First-principles data

Task: estimate the r2SCAN+rVV10//rev-vdW-DF2 result for Zr(CH3NCH2)(N(CH3)2)3 adsorbed on Al-terminated D023-ZrAl3(110) (remark: the same calculation in rev-vdW-DF2 missed its lab check).
Answer: formation energy relative to Zr(s), CH$_4$(g), NH$_3$(g) and H$_2$(g) 3.96 eV

Q: What does collision-limit rate theory on r2SCAN-D4//ωB97X-D3(BJ) give for Ni(OH)Cl + H$_2$O → Ni(OH)$_2$ + HCl (gas-phase protonolysis) (remark: the same calculation in ωB97M-V missed its lab check on rates; no saddle was found, and the real rate may be far lower)?
A: The log10 of an upper bound on the high-pressure-limit rate coefficient in cm³ molecule⁻¹ s⁻¹ at 100 °C is -20.4, the log10 of an upper bound on the high-pressure-limit rate coefficient in cm³ molecule⁻¹ s⁻¹ at 200 °C is -18.1, the log10 of an upper bound on the high-pressure-limit rate coefficient in cm³ molecule⁻¹ s⁻¹ at 300 °C is -16.6 and the log10 of an upper bound on the high-pressure-limit rate coefficient in cm³ molecule⁻¹ s⁻¹ at 400 °C is -15.6.

Task: estimate the PBE0-D3(BJ)/SMD//B3LYP-D4 result for the aqueous cleavage of the Si-Si bond of Si(OH)F-Si on an edge of a ten-atom silicon cage capped with H, as on a (100) face (a cluster model of silicon), by F⁻ with NH$_4$⁺ (3 further explicit waters, etchant at 1 mol/L, its parts already together, associative path) (remark: this method missed its lab check; the change with temperature is unreliable).
Answer: log₁₀(k$_{TST}$/s⁻¹) per bond (80 °C, [preassociated etchant] = 1 M) 6.5

Task: estimate the r²SCAN result for hafnium-site indium next to hafnium-site tantalum (In$_{Hf}$–Ta$_{Hf}$) in monoclinic hafnium dioxide (P2$_1$/c) (in its lowest form at each charge) (remark: not checked against measurements).
Answer: relaxation volume of the defect with charge -1, electron chemical potential at the VBM 3.0 Å^3 and relaxation volume ΔV$_{rel}$ of the -1 charge state, Fermi energy at the conduction band edge 2.1 Å^3

Q: What does HSE give for V_O + H near the interface of o-Hf$_{0.5}$Zr$_{0.5}$O$_2$(100) on amorphous Al$_2$O$_3$ (0.0 Å into the amorphous Al2O3 from interface 1) (remark: one site in one model; the passivant doesn't stay bonded at the defect; its depth differs with its charge; this method missed its lab check)?
A: The E$_t$ − E$_V$ (+3/+1, o-Hf$_{0.5}$Zr$_{0.5}$O$_2$) is 3.28 eV.

Task: estimate the ωB97M-V//ωB97X-D3(BJ) result for the gas-phase ligand exchange TaBr5 + SiH2I2 → TaBr4I + SiH2BrI (remark: not checked against measurements).
Answer: molar reaction enthalpy Δ$_r$H at T = 298 K 2.1 kJ mol⁻¹, Gibbs free energy of the products relative to the reactants at 100 °C and 1 bar -3.0 kJ mol⁻¹, Gibbs free energy of the products relative to the reactants at 200 °C and 1 bar -4.3 kJ mol⁻¹, Gibbs free energy of the products relative to the reactants at 300 °C and 1 bar -5.6 kJ mol⁻¹ and Gibbs free energy of the products relative to the reactants at 400 °C and 1 bar -6.8 kJ mol⁻¹

Q: What does HSE give for Mg substitutional at the Sn site of freestanding single-layer 1T-SnSe$_2$ (remark: a charge is only barely stable; such values missed their lab check)?
A: The transition level (0/2-) above E$_v$ is 1.38 eV, the transition level (0/2-) below E$_c$ is 0.14 eV and the vacuum-referenced (0/-2) charge transition level is -5.20 eV.

Task: estimate the PBE0-D3(BJ)/SMD//B3LYP-D4 result for acidic Si-O hydrolysis of SiF$_3$-OSn(OH)$_3$ (Sn silicate cluster) with H$_3$O⁺(aq) (3 further explicit waters, etchant at 1 mol/L, associative path) (remark: this method missed its lab check; the change with temperature is unreliable; a structure keeps a stray imaginary mode; the metal has fewer neighbors than in many solids, so may react far more easily than its film; the metal may hold too few waters; forms with a further bridge, which can be much lower, were left out).
Answer: log10 of the per-bond transition state theory rate in s⁻¹ at 80 °C in 1 M etchant 6.6 and log10 of the per-bond transition state theory rate in s⁻¹ at 160 °C in 1 M etchant 6.7

Q: What does optB88-vdW//rev-vdW-DF2 give for monatomic chlorine adsorbed on the (100) facet of CoSi terminated by both Co and Si after uptake of 10.2 oxygen adatoms per square nanometer (1.17 nm² cell) (remark: the same calculation in rev-vdW-DF2 missed its lab check on clean surfaces; the surface itself rearranges; the layer rearranges into a lower form than its reference; may include a further rebuilding of the surface)?
A: The adsorption energy E$_{ads}$ (negative = bound) is -3.31 eV and the shift in adsorption energy vs. the clean surface (positive if weaker) is 0.10 eV.

Q: What does PBEsol + non-self-consistent spin-orbit coupling on rescaled r2SCAN geometries give for a free-standing 0.71 nm thick (111) film of Au (Fm-3m) (3 atomic layers, with 6.8 O atoms/nm² adsorbed in an ordered layer on the top face, 300 K, current along [10-1]) (remark: not checked against measurements; partly reconstructed from the ideal cut)?
A: The ballistic conductance per unit width for a Fermi level shift of -0.2 eV is 4.17 G₀/nm, the ballistic conductance per unit width for a Fermi level shift of -0.1 eV is 4.37 G₀/nm, the ballistic conductance per unit width for a Fermi level shift of +0.1 eV is 4.68 G₀/nm and the ballistic conductance per unit width for a Fermi level shift of +0.2 eV is 4.64 G₀/nm.

Task: estimate the HSE06 on r2SCAN+rVV10 geometries result for HfS$_2$ (P-3m1) with 5.56% of the S sites occupied by As (1.7×10²¹ cm⁻³) (bulk layered crystal, periodic array of neutral dopants, at the undoped r2SCAN+rVV10 lattice, no spin-orbit coupling) (remark: not checked against measurements; one dopant per cell can't show mixed charge states).
Answer: number of itinerant carriers in the host bands per dopant 0.00

Q: What does RPBE//rev-vdW-DF2 give for the reaction HCOOH* → HCOO* + H* on Ru(10-15) precovered with 1.8 PhEt per nm² (1.69 nm² cell, PhEt: ethylbenzene) (remark: any barrier to entering the layer is left out)?
A: The transition-state energy referenced to the vapour-phase reactant is 0.22 eV.

Task: estimate the LAK on r2SCAN geometries result for an O atom (bonded to 1 Ga and 2 Zn; 2.91 Å from the defect) at interstitial H (charge +1; as a hydroxyl; nearest metals Ga at 2.3 Å, Zn at 2.3 Å, Ga at 2.4 Å, Ga at 2.5 Å and In at 2.8 Å) in a-In–Ga–Zn–O with cation ratio In:Ga:Zn = 1:4:1 (remark: such values missed their lab check; a learned potential made the glass; the sign means little, as η is near 1).
Answer: ¹⁷O quadrupole coupling constant (C_Q) -4.53 MHz

Task: estimate the r2SCAN+rVV10 result for the band of the O-H stretch of hydrogen-bonded OH bonded to Si (the lower in wavenumber of 2 such; one mode per cell) at the reacting site before the step O-H* + SiMe3(OMe) → O-SiMe2(OMe)* + CH4 on amorphous SiO2 with 4.1 OH per nm² (1.5 nm² cell) (remark: not checked against measurements; one small patch, and a learned potential made the glass).
Answer: infrared intensity per cell for polarization perpendicular to the surface 30 km/mol

Q: What does r²SCAN give for Si_Hf near the a-HfO$_2$/a-InGaZnO$_4$ interface (2.6 Å into the amorphous HfO2 from interface 1) (remark: one site in one model; a metastable level in HSE06; includes a wider rearrangement of the stack; involves a charge at which the stack's own anions bond to each other; the same calculation in HSE06 missed its lab check)?
A: The trap energy E$_T$ − E$_V$ for the +2/+1 transition, with respect to the a-InGaZnO$_4$ valence band is 1.24 eV.

Q: What does HSE06 on r2SCAN geometries give for an O atom (bonded to 1 In, 1 Ga and 2 Zn at 1.82 to 2.14 Å) in a-In–Ga–Zn–O with cation ratio In:Ga:Zn = 2:1:3 (defect-free, quenched sample 5) (remark: such values missed their lab check; a learned potential made the glass)?
A: The ¹⁷O quadrupole coupling constant (C_Q) is -1.94 MHz.

Task: estimate the PBEsol on HSE06 geometries result for a Si dangling bond (backed by two Si and one Ge) (charge 0; spin moment 1 μB; 0.7 Å into the Si0.75Ge0.25 from the interface; nearest its centre are Si at 0.0 Å, Si at 2.3 Å and Si at 2.3 Å) in a stack of nitridated SiO$_2$ on Si$_{0.75}$Ge$_{0.25}$(110) strained to Si (remark: atoms' shifts narrowly missed their lab check; one small model of the interface).
Answer: initial-state O 1s binding energy shift due to the defect, for a single atom 3.9 Å from the defect centre -0.01 eV, defect-induced initial-state Si 2p binding-energy shift averaged over 2 atoms 3.9 Å from the defect center -0.01 eV, initial-state Ge 2p binding energy shift due to the defect, for a single atom 3.9 Å from the defect centre 0.00 eV, initial-state O 1s binding energy shift due to the defect, for a single atom 4.0 Å from the defect centre -0.02 eV, initial-state Si 2p binding energy shift due to the defect, for a single atom 4.0 Å from the defect centre 0.00 eV and initial-state Si 2p binding energy shift due to the defect, for a single atom 4.1 Å from the defect centre -0.01 eV

Q: What does LAK on r2SCAN+rVV10 geometries give for 2H-MoSe2 (P63/mmc) with O on 1% of the Se sites (3.2×10²⁰ cm⁻³) (bulk layered crystal, periodic array of neutral dopants, at the undoped r2SCAN+rVV10 lattice, no spin-orbit coupling) (remark: not checked against measurements)?
A: The number of itinerant carriers in the host bands per dopant is 0.00.

Q: What does PW6B95-D3(BJ)//ωB97X-D3(BJ) give for the reactant complex of the gas-phase abstraction Ru(CH2CHCHCH2)(PhEt) + O → Ru(cyclo[C(CHCH3)CHCHCHCHCH])(CH2CHCHCH2) + OH (triplet; PhEt: ethylbenzene) (remark: not checked against measurements)?
A: The enthalpy relative to the separated reactants at 298 K is -205.8 kJ mol⁻¹.

Task: estimate the r2SCAN on HSE06 geometries result for nitrogen-site sulfur next to nitrogen-site sulfur (S$_{N}$–S$_{N}$) in wurtzite aluminium nitride (charge -1, spin 1/2, about Cs symmetry).
Answer: combined contribution of all aluminum atoms to the net spin magnetisation 0.64 electrons, combined contribution of all nitrogen atoms to the net spin magnetisation 0.36 electrons and combined contribution of all sulfur atoms to the net spin magnetisation 0.00 electrons

Q: What does RPBE give for N at the coincidence interface of Rh(111) with N-terminated WC-type TaN(0001) (one solute atom per 1.00 nm², matched at 16:13 surface cells, rotated by 13.9°, TaN strained by 1.5% and 1.5%) (remark: not checked against measurements; an idealized interface, with no sites tried inside the TaN)?
A: The minimum segregation energy over all sites, relative to an interstitial site in bulk Rh (negative if bound) is -0.74 eV.

Q: What does RPBE//r2SCAN+rVV10 give for initially bare HfN(100), after adsorbing 7.4 F per nm² (0.81 nm² cell) (remark: r2SCAN+rVV10's magnetism here may be an artefact)?
A: The work function Φ is 5.84 eV and the work function change upon surface modification is 3.62 eV.

Task: estimate the r2SCAN+rVV10//rev-vdW-DF2 result for the reaction NiCp(NO)* → Ni(cyclo[CCHCHCHCH])(NO)* + H* on Ni-terminated δ-Ni2Si(100) (axes b < a < c) precovered with 7.6 H per nm² (1.05 nm² cell) (remark: the same calculation in rev-vdW-DF2 missed its lab check on clean surfaces' barriers; the layer rearranges into a higher form than its reference, and a lower one may exist; the barrier may be too high, as the path starts above the reactants' lowest state).
Answer: intrinsic activation energy of the surface step, from the adsorbed reactant 1.77 eV

Q: What does HSE06 ΔSCF on r2SCAN+rVV10 geometries give for an N atom (in C6H18N3Ti; bonded to 2 C and Ti; one of 3 alike) of the adsorbed product of the step Si-H* + Ti(NMe2)4 → Si-Ti(NMe2)3* + HNMe2 on Si$_{0.5}$Ge$_{0.5}$(100)-(2×1) slab whose dimer atoms each carry one H (coverage 0.82 per nm²) (remark: its lab check passed, but had no case like this; one random arrangement of the alloy; the product may have lower forms)?
A: The E$_B$(N 1s) (adsorbate-free surface E$_{vac}$ = 0, calibrated to one experimental line) is 402.91 eV.

Task: estimate the r²SCAN result for an O atom (bonded to 2 In and 2 Zn; 3.19 Å from the defect) at interstitial H (charge -1; as H on metal; nearest metals Zn at 1.6 Å, Ga at 1.8 Å, In at 3.1 Å, In at 3.3 Å and In at 3.3 Å) in a-In–Ga–Zn–O with cation ratio In:Ga:Zn = 3:1:1 (remark: such values missed their lab check; a learned potential made the glass; usually not the lowest form at this charge; the sign means little, as η is near 1).
Answer: ¹⁷O quadrupole coupling constant (C_Q) 3.10 MHz and quadrupolar asymmetry parameter η$_Q$ 0.98

Q: What does PBEsol on r2SCAN geometries give for interstitial O (0.3 Å into the electrode from the electrode's outer plane; nearest its centre are O at 0.0 Å, Ti at 2.0 Å and Ti at 2.1 Å) in a stack of MIM structure with a monoclinic HfO$_2$(010) dielectric, TiN(001) electrodes and 7.5 × 10¹⁴ cm⁻² of excess O (remark: atoms' shifts narrowly missed their lab check; one small model of the interface; includes a wider rearrangement of the stack; atoms move off their sites)?
A: The initial-state Ti 2p binding energy shift due to the defect, for a single atom 2.0 Å from the defect centre is -0.05 eV, the defect-induced Ti 2p BE shift without final-state effects (one atom 2.1 Å from the defect center, lower signed value of the 2 site types there) is 0.04 eV, the defect-induced chemical shift of the titanium 2p binding energy (initial state, one atom, higher-valued of 2 environments at 2.1 Å from the defect centre) is 0.11 eV, the initial-state Ti 2p binding energy shift due to the defect, for a single atom 2.3 Å from the defect centre is 0.07 eV, the initial-state O 1s binding energy shift due to the defect, for a single atom 2.5 Å from the defect centre is 0.42 eV and the initial-state N 1s binding energy shift due to the defect, for a single atom 2.6 Å from the defect centre is 0.92 eV.

Q: What does r²SCAN give for an In atom (bonded to 6 O at 2.06 to 2.36 Å) in a-In–Ga–Zn–O with cation ratio In:Ga:Zn = 4:1:1 (defect-free, quenched sample 6) (remark: such values missed their lab check, which had only other elements; a learned potential made the glass)?
A: The indium-115 quadrupolar coupling C_Q is 95 MHz and the quadrupolar asymmetry parameter η$_Q$ is 0.47.

Q: What does DD-PBE0 + transition-state theory with r2SCAN prefactors give for H_i in a-In-Zn-O (In:Zn = 1:5) (mean over sites) (remark: a learned potential made the glass; not checked against measurements; only 8 of 24 sites gave a value; a larger cell would probably lower r2SCAN's barrier at most sites)?
A: The log10 hopping rate [s⁻¹], metal-bound H to OH, lowest-E$_a$ hop, charge state -1, 100 °C is -0.6.

Q: What does LC-ωPBE-D3(BJ)/SMD//B3LYP-D4 give for the aqueous cleavage of the Si-Cl bond of Si(SiH3)3-Cl (a cluster model of silicon after a halogen's etch) by F⁻ (4 further explicit waters, etchant at 1 mol/L, associative path) (remark: this method missed its lab check; rough, as its top isn't a saddle)?
A: The Δ‡G at 25 °C (greatest increase from the reactants or any preceding local minimum) is 31.2 kJ mol⁻¹ and the log10 of the per-bond transition state theory rate in s⁻¹ at 25 °C in 1 M etchant is 7.3.

Q: What does r2SCAN-D4//ωB97X-D3(BJ) give for the gas-phase dissociative electron attachment e⁻ + BMe2(Me-amd) → BMe2⁻ + Me-amd (Me-amd: N,N'-dimethylacetamidinato) (remark: not checked against measurements)?
A: The thermochemical reaction threshold ΔE(0 K) is 4.91 eV.

Q: What does r2SCAN+rVV10//rev-vdW-DF2 give for the reaction MoCl5* → MoCl4* + Cl* on Mo(321) precovered with 16.2 B per nm² (1.11 nm² cell) (remark: the same calculation in rev-vdW-DF2 missed its lab check on clean surfaces' barriers; the search may have missed a lower arrangement of the layer; the clean surface was searched harder than the layer; the clean surface's value is doubtful)?
A: The TS energy shift, covered minus clean surface, gas-referenced is 3.56 eV.

Task: estimate the PBE0-D3(BJ)//ωB97X-D3(BJ) result for the vapor-phase conversion of Pt(CH$_2$CHCH$_2$)$_2$ and Si$_2$H$_6$ into PtH(CH$_2$CHCH$_2$) and CH$_2$CHCH$_2$SiH$_2$SiH$_3$ by exchange of ligands (remark: not checked against measurements; a lower saddle may exist).
Answer: enthalpy change at 298 K from the separated reactants to the singlet activated complex of step 1 of 2 15.2 kJ mol⁻¹